Q: What does GGA-PBE give for IrNi2Cu2Al5 (Cm) (+2% biaxial strain in the (001) plane, other dimensions held)?
A: The N(E) within ~0.2 eV of E_F is 0.377 states/eV per atom, the elastic strain energy is 10.56 meV atom⁻¹ and the direction-averaged in-plane stress σ_ip (positive for tension) is 5.870 GPa.

Task: estimate the r²SCAN result for Zr₂TiPdSi₄ (Pm, monoclinic).
Answer: N(E) within ~0.2 eV of E_F 0.535 states/eV per atom